Simulation summary

With DFT (r2SCAN), we obtain for the (21-30) surface of Mg3MnH7 (P63/mmc) (ending in half a plane of H over 2 H (out of Mg2H3), Mg2H (out of Mg2H3), half a plane of H and Mg2Mn2, from the bulk band edges) an ionization energy of 4.18 eV.
Calculations on the (001) surface of Be2Sn2As3P (C2) (ending in Sn over As, from the bulk band edges) with DFT (r2SCAN) yield an ionization energy of 5.00 eV.
Calculations on a (001)-oriented gallium orthovanadate surface (C2/m) (terminated by 2 O over GaO, from the bulk band edges) with hybrid DFT (HSE06) yield an ionization energy of 8.09 eV.
Calculations on a (021)-oriented tin(II) sulfide surface (Cmcm) (terminated by S over Sn, from the bulk band edges) with hybrid DFT (HSE06) yield an ionization energy of 5.62 eV. Measurements on SnS (Pnma) find an ionisation energy of 4.71 eV (single crystal, 300 K, XPS).
With hybrid DFT (HSE06), we obtain for a (010)-oriented Ba₅Mo₂O₁₀ surface (Cc) (terminated by half a layer of Ba₄O₂ over O, from the bulk band edges) an ionization energy of 2.31 eV.
Calculations on a (112̄0)-oriented Ca₃MoO₆ surface (R3̄) (terminated by CaO (out of CaO₂) over 2 O, Ca, 2 O, 2 Mo, 2 O, Ca, 2 O, CaO₂ and 2 Ca, from the bulk band edges) with hybrid DFT (HSE06) yield an ionization energy of 6.52 eV.
With hybrid DFT (HSE06), we obtain for a (001)-oriented Bi₄CoAl₇O₁₈ surface (P2) (terminated by Bi (out of BiAl) over 2 O, Al (out of BiAl), O, O and CoAlO, from the bulk band edges) an ionization energy of 6.20 eV.
Calculations on a (110)-oriented dicalcium cuprate surface (Immm) (terminated by Ca₂CuO₂ over O, from the bulk band edges) with hybrid DFT (HSE06) yield an ionization energy of 4.75 eV.
With r2SCAN+rVV10, we obtain for a (110)-oriented ordered Cd₀.₅Zn₀.₅SnAs₂ surface (I4̄) (terminated by As over CdSn, from the bulk band edges) an ionization energy of 5.03 eV.
With hybrid DFT (HSE06), we obtain for the (10-1) surface of Ag5BiO4 (P21/c) (ending in half a plane of Ag over O, O, Ag2Bi, Ag2O4, Ag2Bi, O, O, 4 Ag and O, from the bulk band edges) an ionization energy of 5.57 eV.
With r2SCAN+U, we obtain for a (111̄)-oriented RbVF₄·2H₂O surface (C2/c) (terminated by Rb over H, from the bulk band edges) an ionization energy of 4.48 eV.
Calculations on a (021)-oriented Ag₂Zr(SeO₃)₂F₂ surface (Cmce) (terminated by half a layer of Ag₂Se₄ over O, from the bulk band edges) with DFT (r2SCAN) yield an ionization energy of 5.85 eV.
Calculations on the (10-11) surface of WTeO6 (R-3) (ending in half a plane of Te over O, from the bulk band edges) with DFT (r2SCAN) yield an ionization energy of 7.26 eV.
Calculations on a (110)-oriented CdSb₂ surface (Pna2₁) (terminated by Cd over CdSb₂, from the bulk band edges) with r2SCAN+rVV10 yield an ionization energy of 4.44 eV.
With DFT (r2SCAN), we obtain for the (010) surface of Bi4MnS7 (C2/m) (ending in Bi4MnS7 over Bi4MnS7, from the bulk band edges) an ionization energy of 5.16 eV.
With r2SCAN+rVV10, we obtain for a (011̄2)-oriented TlTmTe₂ surface (R3̄m) (terminated by Te over TlTm, from the bulk band edges) (remark: 4f levels left out) an ionization energy of 4.81 eV.